Simulation summary

Cd2 Se1 Te5 Zn4 (P3m1) / LDA / ΔEf: -0.39 eV atom⁻¹
ScHOSe (P21/m), on the lattice of LuHOSe / HSE06 / theoretical direct band gap: 2.974 eV
FeAlSn (I4mm) / PBEsol / lattice parameter along the a axis: 3.277 Å / unit cell dimension c: 8.510 Å / ρ: 7.325 g/cm3 / nearest-neighbor distance averaged over all atoms: 2.604 Å / min. Fe–1NN distance: 2.593 Å / maximum distance from Fe to its first-shell neighbors: 3.277 Å
Ag4TeO4S (P213) / PBEsol / theoretical bandgap energy: 1.01 eV